Simulation summary

| Compound | Symmetry | Case | Theory | Remark | Result |
|---|---|---|---|---|---|
| PdNi2SnIn6 | Pm | - | SevenNet-0 (machine-learned potential) | doubtful: it relaxed to a cell whose proportions differ from the given one's by over 8% | lowest zone-center optical phonon frequency (negative if imaginary) 39.80 cm^-1 |
| Cs2PdF3Br | Amm2 | -1.5% biaxial strain in the (001) plane | SevenNet-0+D3(BJ) (machine-learned potential) | - | energy difference ΔE with respect to the unstrained lattice 1.280 meV/atom; direction-averaged in-plane stress σ$_{ip}$ (positive for tension) -0.526 GPa |